A surface Au atom (bonded to 9 Au; level with the surface's top heavy atom; one of 16 alike) of bare Au(111) was studied in RPBE ΔSCF on r2SCAN+rVV10 geometries (remark: the real surface's full reconstruction is left out), where its Au 4f7/2 BE (vs. E_F, one-point calibration to experiment) equals 83.51 eV and its Au 4f7/2 chemical shift referenced to the substrate's own Au 4f7/2 line equals -0.43 eV.